DFT results

At the r2SCAN + spin-orbit coupling level, tetragonal Rb2KAgO (space group P4/mmm) shows a valence-band spin splitting of 0.00 meV, a valence-band spin-splitting coefficient α of 0.00 eV Å, a conduction-band spin splitting of 0.00 meV and a CB spin-splitting coefficient α of 0.00 eV Å.
At the r2SCAN + spin-orbit coupling level, orthorhombic C5H5NOS (space group Pna21) shows a valence-band spin splitting of 0.00 meV and a conduction-band spin splitting of 0.00 meV.